Relaxed structures from a DFT study of N on O's site near the interface of amorphous HfO2 on amorphous InGaZn4O7

They can include metastable forms and reference structures, such as a clean host or a free molecule. Learned potentials proposed many of the starting structures, and made any amorphous part.

A periodic cell (Ga22Hf80In22NO313Zn88, charge -1), relaxed in HSE06:
526
Lattice="11 11 0 -11 11 0 0 0 26.5684" pbc="T T T"
O -6.571 8.62 0.088
O 4.367 8.633 0.101
O -0.046 7.109 0.537
O -0.044 18.04 0.526
O 2.959 6.487 0.632
O 2.97 17.491 0.632
N -1.266 20.476 0.822
In 1.474 2.509 0.855
O -4.196 8.975 0.884
O 6.747 8.997 0.882
O -1.272 9.492 0.873
In 1.473 13.504 0.851
Zn 0.17 10.784 1.049
Zn 0.145 21.749 1.021
Zn -3.654 7.101 1.091
Zn -3.653 18.139 1.095
O -4.826 5.546 1.306
Zn -8.134 8.4 1.348
O -4.824 16.562 1.307
Zn 2.856 8.387 1.387
O -9.077 10.018 1.433
Zn -5.091 12.816 1.424
Zn 5.923 12.783 1.396
O 1.312 4.483 1.466
O 1.847 9.962 1.55
In -2.997 10.521 1.544
In 8.071 10.514 1.496
O -5.811 10.995 1.489
O 5.118 10.994 1.502
O 1.342 15.466 1.473
Zn 4.419 6.031 1.933
Zn 4.414 17.017 1.933
O -0.115 1.617 2.019
O -0.136 12.583 2.017
Zn -0.89 19.027 2.131
Zn -0.818 7.915 2.177
Zn -7.65 11.093 2.157
Zn 3.308 11.069 2.2
O -3.179 12.437 2.27
O 7.805 12.431 2.276
Zn -5.438 9.187 2.45
Zn 5.565 9.205 2.469
O -8.357 12.888 2.483
O 2.611 12.87 2.492
O -5.6 14.249 2.596
O 5.375 14.231 2.56
Ga -1.703 2.35 2.746
O -2.12 4.114 2.692
Zn -4.098 4.353 2.695
O -2.106 15.118 2.692
Zn -4.083 15.396 2.7
O -2.563 7.235 2.774
O -6.735 7.841 2.799
O 4.264 7.846 2.813
Ga -1.697 13.361 2.759
O -2.582 18.222 2.795
Zn 1.481 5.182 3.217
Zn 1.482 16.189 3.217
O 3.462 5.469 3.618
O -3.932 9.963 3.557
O 7.055 9.964 3.572
O 3.464 16.47 3.624
Zn 0.987 1.857 3.718
O 0.112 6.5 3.668
Zn 0.981 12.859 3.73
In -7.262 14.233 3.741
In 3.734 14.225 3.729
O 0.119 17.481 3.702
O -0.73 9.158 3.926
O -6.998 10.563 4.002
O 3.986 10.581 4.043
O -0.739 20.152 3.989
In -1.97 5.691 4.12
In -1.945 16.7 4.123
O 1.732 3.547 4.442
Zn -2.788 8.644 4.386
Zn 8.199 8.632 4.371
Zn -5.209 11.219 4.396
Zn 5.796 11.224 4.397
O 1.735 14.541 4.446
O -1.05 1.871 4.492
Ga 3.705 7.142 4.491
O -1.041 12.872 4.495
Ga 3.709 18.15 4.481
O -3.935 4.886 4.617
O 2.207 8.336 4.623
O -3.913 15.877 4.627
O 2.212 19.34 4.627
Zn -0.861 10.932 4.72
Zn 10.111 10.937 4.712
Ga 0.411 7.936 4.786
Ga 0.414 18.928 4.797
O -5.994 13.08 5.045
O 5.01 13.088 5.04
O -9.703 11.322 5.098
O 1.272 11.301 5.11
Ga -8.255 10.046 5.173
Ga 2.735 10.034 5.198
Zn -4.65 14.373 5.5
Zn 6.348 14.381 5.505
O -2.736 7.189 5.664
O -5.947 7.422 5.683
O 5.051 7.413 5.691
O -2.741 18.191 5.679
Zn 1.006 4.656 5.937
O -0.992 4.944 5.86
Zn 1 15.655 5.932
O -0.995 15.938 5.875
Zn -1.455 3.042 6.087
Zn -4.492 6.155 6.081
O -2.084 10.451 6.133
Zn -1.455 14.044 6.097
Zn -4.483 17.152 6.073
O 8.918 10.483 6.161
O 2.267 6.024 6.425
O -4.974 10.865 6.381
O 6.011 10.868 6.396
O 2.256 17.013 6.445
O 0.049 7.931 6.578
O 0.054 18.921 6.597
Ga 1.193 1.338 6.662
Ga 1.183 12.332 6.669
Zn -5.652 9.005 6.774
Zn 5.359 9 6.771
Zn -6.336 12.298 6.776
Zn 4.66 12.312 6.77
O -3.243 13.429 6.75
O 7.749 13.443 6.758
O 0.423 2.959 6.938
O 3.32 9.539 6.903
O -7.65 9.603 6.882
O 0.428 13.958 6.942
O -5.642 15.534 6.904
O 5.355 15.534 6.909
Ga -3.315 11.523 6.958
Ga 7.672 11.534 6.969
In -1.552 6.558 7.319
In -1.554 17.557 7.323
Zn -0.834 9.56 7.368
O 2.849 12.144 7.429
O -8.148 12.182 7.445
Zn -0.837 20.559 7.36
Zn 3.688 5.278 7.506
Zn 3.683 16.27 7.509
Zn 1.925 7.574 7.628
O 0.2 0.228 7.748
O 0.161 11.245 7.747
Zn 1.878 18.529 7.664
O -3.373 5.535 8.005
O -3.364 16.525 8.018
O -4.667 8.349 8.373
O 6.34 8.349 8.375
In -4.419 14.668 8.432
In 6.579 14.668 8.434
Ga -8.342 10.448 8.474
Ga 2.659 10.443 8.483
O -5.743 13.025 8.505
O 5.245 13.028 8.507
Zn 0.645 3.888 8.724
O -0.33 5.571 8.737
Zn 0.643 14.888 8.727
O -0.314 16.584 8.741
O -1.615 8.386 8.759
O -3.294 11.261 8.764
O 7.694 11.271 8.774
O -1.61 19.393 8.765
O 2.605 4.131 8.941
O 3.511 6.881 8.897
O 1.484 9.045 8.871
O 2.604 15.122 8.947
O 3.509 17.873 8.902
O 1.507 20.033 8.878
Zn -7.674 13.342 9.216
Zn 3.324 13.337 9.224
Ga 0.264 0.911 9.463
Zn -6.378 8.354 9.485
Zn 4.63 8.354 9.486
Ga 0.259 11.912 9.467
In -4.269 6.463 9.623
O 4.195 10.249 9.614
O -6.803 10.251 9.608
Zn -5.26 11.538 9.624
Zn 5.739 11.539 9.625
In -4.265 17.463 9.625
O -0.299 2.58 9.818
In -3.304 9.342 9.809
In 7.701 9.346 9.813
O -0.305 13.581 9.82
O -8.943 11.745 9.859
O 2.055 11.752 9.853
O -5.637 15.893 10.05
O 5.365 15.89 10.051
In -0.071 8.93 10.293
In -0.062 19.936 10.292
O -0.871 10.863 10.404
O 10.129 10.866 10.4
Zn -2.744 12.354 10.441
Zn 8.254 12.353 10.448
O -3.628 14.122 10.41
O 7.372 14.122 10.41
In 3.318 5.495 10.473
Ga -0.735 5.919 10.467
In 3.32 16.49 10.477
Ga -0.731 16.924 10.471
O -2.578 6.118 10.889
O -4.943 7.985 10.874
O 6.061 7.986 10.876
O -2.574 17.121 10.892
O -6.916 13.084 11.048
O 0.503 7.123 11.087
O -4.095 10.982 11.099
O 6.901 10.982 11.105
O 4.085 13.078 11.054
O 0.503 18.128 11.091
Zn -5.424 14.343 11.373
Zn 5.578 14.339 11.374
O -2.077 8.863 11.493
In -7.667 10.973 11.54
In 3.335 10.973 11.546
O -2.074 19.868 11.497
Zn -2.581 4.269 11.644
Zn -2.58 15.27 11.641
O -0.584 4.553 11.714
O -0.582 15.555 11.715
Zn -0.237 2.626 11.775
Zn -0.238 13.628 11.778
O -9.4 9.8 11.948
O 1.603 9.802 11.947
O 2.297 4.601 12.088
O 3.71 6.904 12.091
O 2.296 15.599 12.091
O 3.709 17.902 12.095
Zn 2.052 7.95 12.175
Zn -1.584 10.614 12.247
Zn 9.421 10.615 12.249
Zn 2.052 18.949 12.178
O -1.921 12.596 12.3
O 9.08 12.597 12.303
Zn -8.25 13.67 12.399
Zn 2.751 13.669 12.404
Zn -2.702 7.386 12.557
Ga -5.838 7.946 12.589
Ga 5.164 7.945 12.588
O -6.287 9.735 12.594
O 4.713 9.733 12.598
Zn -2.7 18.388 12.558
Zn -4.632 10.785 12.949
O 1.023 1.834 12.97
Zn 6.37 10.783 12.953
O 1.023 12.832 12.969
Zn 0.546 5.454 13.078
Zn 0.545 16.456 13.081
O -5.857 15.014 13.174
O 5.143 15.011 13.173
O -4.459 7.028 13.434
O 6.542 7.03 13.435
O -7.277 11.937 13.459
O 3.723 11.934 13.465
O -2.824 4.1 13.567
Zn 3.478 5.112 13.629
O -2.825 15.101 13.563
Zn 3.48 16.113 13.627
Zn -9.951 10.857 13.694
Zn 1.047 10.855 13.695
O 1.391 7.12 13.787
O -4.461 12.62 13.785
O 6.541 12.619 13.788
O 1.389 18.121 13.791
O -1.449 6.656 13.889
O -0.799 9.968 13.882
Ga -2.733 13.273 13.868
Ga 8.269 13.272 13.873
O -1.447 17.658 13.889
O -0.799 20.971 13.887
Zn -4.515 5.084 13.988
Zn -4.514 16.086 13.988
Zn -0.255 8.119 14.346
O -3.831 9.595 14.288
O 7.169 9.594 14.293
Zn -0.256 19.121 14.348
O 2.951 3.197 14.401
O 2.952 14.196 14.405
O -0.077 4.264 14.637
Zn -6.928 10.262 14.615
Zn 4.072 10.26 14.619
O -0.078 15.264 14.637
O -6.486 8.205 14.731
O 4.515 8.204 14.736
Hf -6.197 13.239 14.679
Hf 4.805 13.236 14.682
O -8.815 9.72 14.9
O 2.183 9.72 14.902
Hf 1.13 2.687 14.979
Hf 1.129 13.686 14.976
O -1.696 12.53 15.187
O 9.306 12.53 15.193
Hf -1.724 5.255 15.357
O 3.103 5.755 15.445
Hf 2.577 7.712 15.435
Hf -2.258 10.328 15.38
Hf 8.743 10.328 15.384
Hf -1.723 16.259 15.357
O 3.103 16.756 15.439
Hf 2.577 18.713 15.436
Hf -4.494 7.848 15.538
Hf 6.51 7.849 15.537
O -3.733 5.895 15.621
O -10.025 11.851 15.587
O 0.975 11.853 15.589
O -3.732 16.897 15.62
O -6.232 11.695 16.019
O 4.768 11.695 16.025
O -5.901 14.769 16.04
O 5.101 14.771 16.036
O -2.527 8.348 16.113
O -2.525 19.348 16.115
O -2.81 3.759 16.239
O 0.646 7.941 16.167
O -2.81 14.762 16.235
O 0.646 18.951 16.17
O -3.467 11.467 16.545
O 7.531 11.468 16.544
O -0.749 9.994 16.619
O -0.753 20.999 16.631
O 1.82 3.309 16.8
O 1.814 14.311 16.798
Hf -9.694 10.278 16.865
Hf 1.308 10.28 16.868
O -5.613 6.581 17.018
O 5.391 6.579 17.02
O -5.129 9.109 17.01
O 5.874 9.11 17.012
Hf 3.38 4.62 17.122
O -1.181 6.028 17.134
Hf 3.376 15.621 17.115
O -1.178 17.031 17.132
O -8.1 8.776 17.198
O 2.901 8.773 17.199
Hf -2.277 13.072 17.231
Hf 8.722 13.067 17.24
Hf -4.407 4.717 17.378
Hf -4.403 15.72 17.382
Hf -0.902 8.038 17.471
Hf -0.902 19.038 17.478
Hf -5.154 11.075 17.665
Hf 5.849 11.077 17.67
O -0.755 3.509 18.054
O -9.061 11.706 18.065
O 1.937 11.708 18.07
O -0.761 14.513 18.06
Hf -6.531 7.928 18.195
Hf 4.477 7.93 18.192
O -0.846 1.036 18.299
O 2.976 6.224 18.3
O -0.848 12.034 18.286
O -3.761 13.869 18.334
O 7.241 13.875 18.34
O 2.968 17.223 18.287
Hf 0.905 2.305 18.511
Hf 0.9 13.311 18.506
O -6.118 15.265 18.496
O 4.877 15.264 18.489
O 0.322 9.402 18.644
O -3.321 5.81 18.742
O -3.317 16.809 18.742
O 0.319 20.404 18.655
O -2.254 8.671 18.912
O -2.257 19.672 18.916
O -6.26 9.881 18.966
O 4.739 9.881 18.969
O -3.502 11.302 19.001
O 7.509 11.311 19
O 2.324 3.8 19.191
Hf -1.452 5.09 19.185
O -5.918 12.489 19.202
O 5.085 12.487 19.203
O 2.318 14.802 19.191
Hf -1.445 16.104 19.194
O 0.31 6.873 19.328
O 0.301 17.866 19.321
Hf -1.641 10.609 19.564
Hf 9.368 10.605 19.573
O -5.358 7.424 19.828
O 5.641 7.43 19.833
Hf 1.854 5.679 20.066
Hf -6.818 14.226 20.087
Hf 4.18 14.229 20.08
Hf 1.85 16.683 20.063
Hf -3.338 7.684 20.287
Hf 7.666 7.695 20.305
Hf -3.794 12.991 20.321
Hf 7.208 12.985 20.331
O -2.342 3.625 20.378
Hf 1.068 8.762 20.364
O -2.35 14.639 20.377
Hf 1.08 19.773 20.371
O 0.644 1.995 20.515
O -8.602 10.318 20.537
Hf -6.645 10.973 20.55
O 0.63 13.002 20.509
O 2.767 7.572 20.591
O 2.394 10.306 20.554
Hf 4.35 10.973 20.551
O 2.784 18.578 20.558
O -0.046 4.671 20.711
O -0.046 15.672 20.72
O -2.012 12.128 20.835
O -2.009 6.398 20.912
O 8.988 12.117 20.854
O -2.004 17.411 20.927
O -0.124 10.34 21.043
O -5.108 14.418 21.1
O 5.889 14.418 21.094
O -0.114 21.344 21.061
O 3.558 4.985 21.173
O -7.667 12.664 21.185
O 3.322 12.665 21.17
O 3.563 15.993 21.162
O -2.648 9.516 21.275
O 8.352 9.512 21.276
O -4.839 11.519 21.418
O 6.156 11.51 21.418
Hf -0.97 2.726 21.562
Hf -0.986 13.743 21.564
Hf -6.315 7.398 21.661
Hf 4.693 7.397 21.665
Hf -9.41 11.697 21.846
Hf 1.572 11.708 21.821
O -6.28 9.449 21.882
O 4.699 9.453 21.896
O -4.286 7.983 22.145
O -0.051 7.989 22.054
O -0.045 19.012 22.057
O 6.704 7.995 22.159
O 1.402 5.954 22.293
O 1.412 16.979 22.281
Hf -0.773 5.887 22.443
Hf -0.762 16.901 22.47
O -5.272 5.891 22.626
O 5.723 5.889 22.628
O -3.156 13.539 22.646
O 7.822 13.53 22.649
Hf -4.396 10.039 22.7
Hf 6.569 10.048 22.735
Hf -1.115 9.863 22.837
Hf 9.854 9.854 22.837
O -0.147 1.167 22.937
O -0.157 12.165 22.928
O 1.743 3.292 22.989
O -9.258 9.737 22.985
O 1.623 9.727 22.99
O 1.739 14.298 22.982
Hf -4.453 15.087 22.958
Hf 6.533 15.079 22.956
Hf 2.969 4.708 23.132
Hf 2.963 15.721 23.121
O -0.705 3.947 23.176
O -0.703 14.95 23.189
O 3.548 7.282 23.341
O 3.546 18.274 23.339
O -2.729 5.497 23.407
O -2.738 16.498 23.412
Hf 1.52 7.713 23.457
O -2.712 10.893 23.535
Hf 1.504 18.742 23.48
O 8.269 10.892 23.561
O -6.374 14.501 23.628
O 4.616 14.499 23.617
O -2.169 8.281 23.781
O -8.643 12.025 23.787
O 2.346 12.01 23.761
O -2.194 19.3 23.804
Hf -3.885 7.08 24.081
Hf -3.877 18.09 24.106
O -5.26 11.606 24.217
O 5.713 11.592 24.203
O -0.045 17.696 24.433
Hf 0.553 2.466 24.491
O -0.051 6.722 24.459
O -4.931 8.9 24.473
O 6.023 8.889 24.498
Hf 0.546 13.475 24.481
Hf -3.241 12.516 24.626
Hf 7.744 12.522 24.639
O -0.135 20.584 24.634
O -0.218 9.666 24.723
O 2.452 5.698 24.848
Hf 4.051 12.9 24.838
Zn -1.856 4.14 24.873
Hf -6.936 12.907 24.852
O -3.809 14.588 24.947
O 7.183 14.593 24.945
Zn -1.855 15.149 24.888
O 2.473 16.675 24.854
Hf -9.136 10.442 24.994
Hf 1.836 10.444 24.973
O -1.464 2.107 25.08
O -1.455 13.101 25.077
O -5.392 6.123 25.233
O 5.589 6.124 25.243
O 2.139 8.426 25.266
O 2.176 19.42 25.285
Hf -7.086 7.165 25.442
Hf 3.91 7.178 25.443
O 2.411 2.916 25.616
Hf -1.147 8.095 25.633
O 2.392 13.894 25.602
O -0.01 4.109 25.726
O -7.309 11.039 25.731
O 3.651 11.037 25.729
O -0.015 15.085 25.743
Hf -1.151 19.123 25.696
O -2.802 6.993 25.894
O -2.807 17.978 25.901
O 0.824 0.89 26.02
Hf -5.42 10.197 26.031
O 0.816 11.872 26.043
Hf 5.545 10.197 26.063
Zn -5.076 15.418 26.248
Zn 5.909 15.407 26.246
O -3.689 11.382 26.282
O 7.226 11.451 26.309
O 5.11 13.613 26.348
Hf 1.099 5.634 26.398
O -5.866 13.615 26.365
Hf 1.105 16.613 26.396
